First-principles data

Calculations on BaSr4N2Se2 (C2/m) with DFT-PBEsol yield a bulk modulus of 46 GPa.
Calculations on tetragonal CuAl₂PSe₂ (I-4m2, tetragonal) with DFT-HSE06 yield an energy of formation of -0.78 eV/atom.
Calculations on monoclinic Mg₃Zn₃S₂Te₃Se (Cm, monoclinic) (-1% [010] uniaxial strain) with DFT (LDA) yield a calculated band gap of 1.40 eV.
Calculations on tetragonal PtAu₂Zn (P4mm, tetragonal) with DFT-HSE06 (remark: doubtful: it includes the strain energy of another functional's geometry) yield an energy of formation of -0.27 eV/atom.